Calculated properties

With r²SCAN+rVV10, we obtain for francium tin telluride (Fr$_4$SnTe$_4$) in P-43n, no. 218 a bulk modulus of 14 GPa. Calculations on 2H-barium manganite in P6$_3$/mmc, no. 194 (double counting: following, bands: pbesol, kelvin: 600) with PBEsol+DMFT at 600 K yield a share of one kind of magnetic ion in the states at the poorer edge of the gap by DMFT of 55 %. With r2SCAN, we obtain for BaMg2Te3 in C2/m an energy of formation of -1.32 eV/atom. Calculations on ordered Cd$_{0.8}$Zn$_{0.2}$S in R3m, no. 160 with r2SCAN yield a density of 4.64 g/cm³, an energy above competing phases of 24 meV/atom and a cohesive energy of 2.86 eV/atom. With r2SCAN, we obtain for titanium tantalum carbide (Ti$_4$Ta$_2$C$_5$) in C2/m, no. 12 a density of 8.09 g/cm³, an energy above competing phases of -25 meV/atom, a cohesive energy of 7.57 eV/atom and a states at Fermi level of 0.32 per eV per atom. With r²SCAN+U, we obtain for chromium molybdenum oxide (CrMoO$_3$) in P-3, no. 147 a shear modulus of 91 GPa and a Young's modulus of 239 GPa. Calculations on zirconium titanium niobium nitride (ZrTi$_2$Nb$_2$N$_5$) in R-3m, no. 166 with the RPA on the bulk modulus (on r²SCAN's orbitals) yield a bulk modulus by the RPA of 293 GPa. With r2SCAN, we obtain for CoNi$_6$Ga intermetallic in R-3m, no. 166 a net moment of 0.64 μB/atom. Calculations on calcium niobium oxide (Ca$_3$NbO$_5$) in Cmc2$_1$, no. 36 with r2SCAN yield a density of 4.10 g/cm³ and a cohesive energy of 6.06 eV/atom. With r2SCAN, we obtain for θ-alumina a shear modulus of 113 GPa and a Young's modulus of 287 GPa. In the lab, Al2O3 (sapphire, R-3c) shows a Young's modulus of 370 GPa (single crystal). In the lab, Al2O3 (α, R-3c) shows a shear modulus of 150 GPa (long fibre, about 10 um diameter). Calculations on magnesium manganese nitride (Mg$_3$Mn$_2$N$_4$) in Pmmn, no. 59 with r2SCAN yield a net moment of 0.00 μB/atom. With PBEsol, we obtain for cobalt palladium selenide (CoPdSe$_2$) in P4$_2$/mmc, no. 131 a net moment of 0.00 μB/atom.